{"compound": "orthorhombic Sn3Ge3Si2", "space_group": "Fmm2", "method": "r2SCAN meta-GGA", "E_mix (ref. Ge3Si and Sn3Si, both P-4m2) [meV atom⁻¹]": 26.14}